First-principles data

Q: What does B3LYP-D4/C-PCM give for transition state 3 for aqueous-phase rupture of the Si–N bond by NH$_2$O⁻ in a SiF$_3$-NHSiH$_3$ cluster representing silicon nitride (3 further explicit waters, etchant at 1 mol/L, associative path; at this point: Si-O forms)?
A: The d(Si–N) for the bond to the leaving group is 1.765 Å, the magnitude of the imaginary vibrational frequency is 80 cm⁻¹, the internuclear distance of the nascent Si–O bond is 2.355 Å and the forming bond–leaving group bond angle is 85 deg.

Task: estimate the B3LYP-D4/C-PCM result for the third intermediate in the aqueous cleavage of the Si-N bond of Si(NH2)2F-NHSiH3 (a cluster model of silicon nitride) by water (helped by F⁻) (3 further explicit waters, etchant at 1 mol/L, associative path; at this point: adduct).
Answer: d(Si–N) for the bond to the leaving group 2.053 Å, Si-O bond length (entering group) 1.592 Å and angle between the newly formed bond and the leaving-group bond 90 deg

Task: estimate the B3LYP-D4/C-PCM result for the second intermediate along the H$_3$PO$_4$-mediated Si–N hydrolysis pathway of an aqueous SiF$_3$-NH$_2$ cluster representing Si3N4 (3 further explicit waters, etchant at 1 mol/L, associative path; at this point: adduct).
Answer: d(Si–N) for the bond to the leaving group 1.928 Å, Si-O bond length (entering group) 1.653 Å and angle between the newly formed bond and the leaving-group bond 88 deg

Task: estimate the B3LYP-D4/C-PCM result for the first transition state in the aqueous cleavage of the Si-N bond of Si(NH2)2-NH in the ring Si(NH2)2NH(SiH2NH) (a cluster model of silicon nitride) by F⁻ (3 further explicit waters, etchant at 1 mol/L, associative path; at this point: Si-F forms).
Answer: d(Si–N) for the bond to the leaving group 1.764 Å, magnitude of the imaginary vibrational frequency 108 cm⁻¹, internuclear distance of the nascent Si–F bond 2.486 Å and forming bond–leaving group bond angle 167 deg

Q: What does B3LYP-D4/C-PCM give for the first intermediate in the aqueous cleavage of the Si-N bond of Si(NHSiH3)3-NH2 (a cluster model of silicon nitride) by HO2⁻ (keeping its O-O bond) (3 further explicit waters, etchant at 1 mol/L, associative path; at this point: adduct)?
A: The d(Si–N) for the bond to the leaving group is 1.780 Å, the Si-O bond length (entering group) is 1.883 Å and the angle between the newly formed bond and the leaving-group bond is 86 deg.

Task: estimate the B3LYP-D4/C-PCM result for the first activated complex formed as H$_3$PO$_4$ breaks the Si–N bond of Si(NH$_2$)$_2$(OH)–NHSiH$_3$ (a cluster mimicking silicon nitride) in aqueous medium (3 further explicit waters, etchant at 1 mol/L, associative path; at this point: Si-O forms and 3 H transfers).
Answer: d(Si–N) for the bond to the leaving group 1.726 Å, magnitude of the imaginary vibrational frequency 585 cm⁻¹, internuclear distance of the nascent Si–O bond 1.971 Å and forming bond–leaving group bond angle 87 deg

Q: What does B3LYP-D4/C-PCM give for the second intermediate in the aqueous cleavage of the Si-N bond of Si(OSiH3)(NH2)2-NHSiH3 (a cluster model of silicon oxynitride) by F⁻ (3 further explicit waters, etchant at 1 mol/L, associative path; at this point: adduct)?
A: The d(Si–N) for the bond to the leaving group is 2.007 Å, the Si-F bond length (entering group) is 1.728 Å and the angle between the newly formed bond and the leaving-group bond is 179 deg.

Q: What does B3LYP-D4/C-PCM give for the second intermediate in the aqueous cleavage of the Si-N bond of SiH2(NH2)-NHSiH3 (a cluster model of hydrogen-rich nitride or polysilazane) by water (helped by H3PO4) (3 further explicit waters, etchant at 1 mol/L, associative path; at this point: adduct)?
A: The d(Si–N) for the bond to the leaving group is 2.004 Å, the Si-O bond length (entering group) is 1.666 Å and the angle between the newly formed bond and the leaving-group bond is 89 deg.

Task: estimate the B3LYP-D4/C-PCM result for the second transition state in the aqueous cleavage of the Si-N bond of Si(NH2)2-NH in the ring Si(NH2)2NH(SiH2NH)2 (a cluster model of silicon nitride) by HF (3 further explicit waters, etchant at 1 mol/L, associative path; at this point: H transfer).
Answer: d(Si–N) for the bond to the leaving group 1.744 Å and magnitude of the imaginary vibrational frequency 226 cm⁻¹

Q: What does B3LYP-D4/C-PCM give for the second activated complex in the rupture of the Si–N bond of Si(NHSiH$_3$)$_3$–NH$_2$ (a cluster mimicking silicon nitride) by H$_2$F$_3$⁻ in aqueous medium (3 further explicit waters, etchant at 1 mol/L, associative path; at this point: Si-N breaks and H transfer)?
A: The d(Si–N) for the bond to the leaving group is 2.701 Å and the magnitude of the imaginary vibrational frequency is 101 cm⁻¹.

Q: What does PBE0-D3(BJ) give for gaseous Si(NHEt)(OMe)3?
A: The Si-L bond length (L bound through N) is 1.695 Å, the Si-L bond length (L bound through O) is 1.627 Å, the intrinsic atomic orbital (IAO) charge of the central Si atom is 1.75 e and the net Bader charge on the Si center is 3.24 e.

Q: What does B3LYP-D4/C-PCM give for the fourth transition state in the aqueous cleavage of the Si-N bond of Si(NH2)3-N(SiH3)2 (a cluster model of silicon nitride) by two HF (3 further explicit waters, etchant at 1 mol/L, its parts already together, associative path; at this point: 2 H transfers)?
A: The d(Si–N) for the bond to the leaving group is 2.033 Å and the magnitude of the imaginary vibrational frequency is 1004 cm⁻¹.

Task: estimate the B3LYP-D4/C-PCM result for the first transition state in the aqueous cleavage of the Si-N bond of Si(NHSiH3)2F-NHSiH3 (a cluster model of silicon nitride) by two HF (3 further explicit waters, etchant at 1 mol/L, its parts already together, associative path; at this point: Si-F forms).
Answer: d(Si–N) for the bond to the leaving group 1.683 Å, magnitude of the imaginary vibrational frequency 60 cm⁻¹, internuclear distance of the nascent Si–F bond 2.741 Å and forming bond–leaving group bond angle 74 deg

Q: What does B3LYP-D4/C-PCM give for the 2nd intermediate of Si-N scission in SiCN wet etching (etchant HF, water solvent, cluster model Si(CH$_3$)$_2$(NH$_2$)-NHSiH$_3$) (3 further explicit waters, etchant at 1 mol/L, associative path; at this point: adduct)?
A: The d(Si–N) for the bond to the leaving group is 1.972 Å, the Si-F bond length (entering group) is 1.669 Å and the angle between the newly formed bond and the leaving-group bond is 85 deg.

Task: estimate the B3LYP-D4/C-PCM result for the third intermediate in the aqueous cleavage of the Si-N bond of Si(NHSiH3)(NH2)2-NH2 (a cluster model of silicon nitride) by H3PO4 (3 further explicit waters, etchant at 1 mol/L, associative path; at this point: adduct).
Answer: d(Si–N) for the bond to the leaving group 1.938 Å, Si-O bond length (entering group) 1.638 Å and angle between the newly formed bond and the leaving-group bond 92 deg

Q: What does B3LYP-D4/C-PCM give for the fourth transition state in the aqueous cleavage of the Si-N bond of Si(NH2)3-NHSiH3 (a cluster model of silicon nitride) by H3PO4 (3 further explicit waters, etchant at 1 mol/L, associative path; at this point: 2 H transfers)?
A: The d(Si–N) for the bond to the leaving group is 1.988 Å and the magnitude of the imaginary vibrational frequency is 677 cm⁻¹.